GaN(0001) with F:Ga(top) = 3:4, top Ga atom (originally bonded to 3 N and 3 F) carrying 3 Me2amd (the surface has 3 F fewer; Me2amd = N,N'-dimethylacetamidinate), 1.40 nm² cell
functional: r2SCAN+rVV10
remark: a state may be metastable; the polar slab has an unscreened field
net Bader charge on the Ga atom: 1.87 e
total Bader charge on the ligands: -1.44 e
outward displacement of the Ga atom: 3.41 angstrom
shortest bond distance from the Ga atom to the surface: 1.93 angstrom
remaining back-bond count of the Ga atom to the surface: 1